## InAuZrTe3 (space group Cmcm), (010) surface, 22.4 Å film
PBEsol results
calculated band gap: 0.00 eV